First-principles data

Ni$_{2}$AlB$_{2}$ [Cmmm, #65] by HSE06 hybrid DFT -> near-Fermi-level density of states (DOS, window half-width ≈ 0.2 eV) 0.163 states/eV per atom
MoPdNi2Ge2 [P4mm], +5.4% shear strain between [110] and [001] by BLYP -> near-Fermi-level density of states (DOS, window half-width ≈ 0.2 eV) 0.827 states/eV per atom
Ti$_{4}$AlSiC$_{2}$ [P-6m2, #187] by r2SCAN meta-GGA -> near-Fermi-level density of states (DOS, window half-width ≈ 0.2 eV) 0.374 states/eV per atom
Zr$_{2}$Sn [P4/nmm, #129] by HSE12s -> near-Fermi-level density of states (DOS, window half-width ≈ 0.2 eV) 0.620 states/eV per atom
ScRh$_{4}$In$_{3}$ [Pmmm, #47] by r2SCAN meta-GGA -> near-Fermi-level density of states (DOS, window half-width ≈ 0.2 eV) 0.280 states/eV per atom
ordered Ga$_{0.5}$Al$_{0.5}$As [P6$_{3}$mc, #186] by r²SCAN+D3(BJ) (remark: doubtful) -> near-Fermi-level density of states (DOS, window half-width ≈ 0.2 eV) 0.067 states/eV per atom
TaV$_{3}$Ni$_{4}$ [Pmm2, #25], keeping the TaV$_{3}$Pd$_{4}$ lattice by MS0 -> near-Fermi-level density of states (DOS, window half-width ≈ 0.2 eV) 0.804 states/eV per atom
MoCo5 [Cmmm], +1.5% biaxial strain in the (100) plane by BEEF-vdW -> near-Fermi-level density of states (DOS, window half-width ≈ 0.2 eV) 1.173 states/eV per atom, spin polarization near the Fermi level -45.98 %, highest spin moment of any atom 1.419 μB
lanthanum silver nitride (La₃AgN₃) [P4/mmm] by r2SCAN meta-GGA -> near-Fermi-level density of states (DOS, window half-width ≈ 0.2 eV) 0.302 states/eV per atom, Hill-averaged shear modulus G$_{H}$ 60.84 GPa, Young's modulus (Voigt–Reuss–Hill average) 155.4 GPa, C$_{11}$ 189.9 GPa, C$_{12}$ 82.02 GPa, C$_{13}$ 66.60 GPa
Cs$_{3}$In$_{3}$As$_{2}$ [R-3m, #166] by rMGGAC -> near-Fermi-level density of states (DOS, window half-width ≈ 0.2 eV) 1.113 states/eV per atom
VIr$_{4}$Fe$_{3}$ [I4/mmm, #139] by r2SCAN meta-GGA (remark: not the ground state; doubtful) -> near-Fermi-level density of states (DOS, window half-width ≈ 0.2 eV) 0.816 states/eV per atom, spin polarization near the Fermi level -24.98 %, Hill-averaged shear modulus G$_{H}$ 96.86 GPa, Young's modulus (Voigt–Reuss–Hill average) 256.6 GPa, C$_{11}$ 331.3 GPa, C$_{12}$ 163.0 GPa
SnSi$_{4}$C [Imm2, #44], (001) plane strained biaxially by -3.6% by rSCAN -> near-Fermi-level density of states (DOS, window half-width ≈ 0.2 eV) 0.205 states/eV per atom
IrSi2 [C2/m] by r2SCAN meta-GGA -> near-Fermi-level density of states (DOS, window half-width ≈ 0.2 eV) 0.284 states/eV per atom
GeSe [P6$_{3}$/mmc, #194], at 2 GPa by DFT (PBEsol) -> near-Fermi-level density of states (DOS, window half-width ≈ 0.2 eV) 0.178 states/eV per atom, mean Fermi speed 7.408 10⁵ m/s
VHfCN [R3m, #160] by DFT-LDA -> near-Fermi-level density of states (DOS, window half-width ≈ 0.2 eV) 0.443 states/eV per atom, mean Fermi speed 4.049 10⁵ m/s
TiPt$_{3}$ [Pmmn, #59], keeping the TiAu$_{3}$ lattice by revTPSS (remark: doubtful: the average over energy may be far from the value at the Fermi level itself, and can even change the other way) -> near-Fermi-level density of states (DOS, window half-width ≈ 0.2 eV) 0.539 states/eV per atom
PuGa [Pm-3m, #221] by DFT-LDA -> near-Fermi-level density of states (DOS, window half-width ≈ 0.2 eV) 2.771 states/eV per atom, mean Fermi speed 1.535 10⁵ m/s, spin polarization near the Fermi level 66.64 %, highest spin moment of any atom 4.870 μB
Nb$_{4}$W$_{2}$CoNi [R-3m, #166], (0001) plane strained biaxially by +1% by optPBE-vdW -> near-Fermi-level density of states (DOS, window half-width ≈ 0.2 eV) 0.897 states/eV per atom, spin polarization near the Fermi level 17.19 %, highest spin moment of any atom 1.035 μB
Pd2AuAgSn4 [P-3m1] by r2SCAN meta-GGA -> near-Fermi-level density of states (DOS, window half-width ≈ 0.2 eV) 0.357 states/eV per atom
BeSn$_{2}$ZnTe$_{4}$ [C2/m, #12], (001) plane strained biaxially by -2% by MS0 -> near-Fermi-level density of states (DOS, window half-width ≈ 0.2 eV) 0.285 states/eV per atom
VCuAl [P4/nmm, #129], (100) in-plane biaxial strain of -1.5%, no out-of-plane cell relaxation by DFT (PBEsol) -> near-Fermi-level density of states (DOS, window half-width ≈ 0.2 eV) 0.538 states/eV per atom, energy relative to the unstrained structure 6.839 meV per atom, avg. in-plane stress (+ = tension) -5.412 GPa
AuIn$_{3}$Bi$_{3}$ [I4mm, #107] by DFT-LDA (remark: doubtful) -> near-Fermi-level density of states (DOS, window half-width ≈ 0.2 eV) 0.446 states/eV per atom
Mg$_{7}$Bi$_{2}$ [P-31m, #162] by DFT (PBEsol) (remark: doubtful) -> near-Fermi-level density of states (DOS, window half-width ≈ 0.2 eV) 0.448 states/eV per atom
beta-CoAl by LDA+SOC -> near-Fermi-level density of states (DOS, window half-width ≈ 0.2 eV) 0.477 states/eV per atom, mean Fermi speed 2.840 10⁵ m/s
Sn$_{3}$S$_{3}$Se$_{2}$Te [P3m1, #156], (0001) plane strained biaxially by -1.6% by DFT-LDA (remark: doubtful: the average over energy may be far from the value at the Fermi level itself, and can even change the other way) -> near-Fermi-level density of states (DOS, window half-width ≈ 0.2 eV) 0.168 states/eV per atom
Gd$_{2}$B$_{3}$C$_{2}$ [Cmmm, #65], +1.5% strain along the [001] axis, no transverse cell relaxation by DFT (PBEsol) -> near-Fermi-level density of states (DOS, window half-width ≈ 0.2 eV) 0.330 states/eV per atom, spin polarization near the Fermi level -6.55 %, highest spin moment of any atom 6.937 μB, energy relative to the unstrained structure 2.077 meV per atom, axial stress under uniaxial loading (tensile positive) 3.715 GPa
NpNi$_{2}$Si$_{2}$ [I4/mmm, #139] by r2SCAN meta-GGA (remark: not the ground state) -> near-Fermi-level density of states (DOS, window half-width ≈ 0.2 eV) 0.973 states/eV per atom, spin polarization near the Fermi level 1.55 %, highest spin moment of any atom 3.336 μB
Zr$_{2}$InTe$_{4}$ [P2/m, #10] by HISS -> near-Fermi-level density of states (DOS, window half-width ≈ 0.2 eV) 0.332 states/eV per atom
BaMgAgGa [R3m, #160], uniaxial [0001] strain of +3.6% by r2SCAN meta-GGA -> near-Fermi-level density of states (DOS, window half-width ≈ 0.2 eV) 0.616 states/eV per atom, mean Fermi speed 3.838 10⁵ m/s, axial stress under uniaxial loading (tensile positive) 1.849 GPa
CoPtPdSi$_{3}$ [P4mm, #99] by LAK -> near-Fermi-level density of states (DOS, window half-width ≈ 0.2 eV) 0.478 states/eV per atom
Cu3AsS4 [P-43m], +3% uniaxial strain along [001] by PBEsol+D3(BJ) -> near-Fermi-level density of states (DOS, window half-width ≈ 0.2 eV) 0.334 states/eV per atom
TiNb2Ru4Al [R-3m] by r²SCAN+D3(BJ)-ATM -> near-Fermi-level density of states (DOS, window half-width ≈ 0.2 eV) 0.341 states/eV per atom